Computed values

HSE run on Ge4Se3S in P-1, #2, point defect P_Se, an ordered alloy, on the 2i site with 3 Ge neighbours at a mean 2.56 Å (remark: a charge may not be stable; not checked against measurements) finished: transition level above valence band (+1/-1) = 0.07 eV, transition level below conduction band (+1/-1) = 1.40 eV
LAK on r2SCAN geometries run on amorphous multicomponent oxide with In, Ga and Zn cations in a mole ratio of 4:1:1, H atom (of a hydroxyl; nearest O at 0.968 and 2.10 Å; its O has Zn at 1.98 Å (which has 4 O), In at 2.17 Å (6 O)) at interstitial H (charge -1; as a hydroxyl; nearest metals Zn at 2.4 Å, In at 2.7 Å, In at 3.1 Å, Ga at 3.1 Å and Ga at 3.2 Å) (remark: such values missed their lab check, which had only other elements; a learned potential made the glass; it may ionize in a larger cell; metals trap two of the electrons, and in HSE06 such forms are almost never as stable as charge +1; includes a lasting rearrangement of the glass) finished: quadrupole coupling C_Q of ²H = 0.299 MHz, field-gradient asymmetry η = 0.05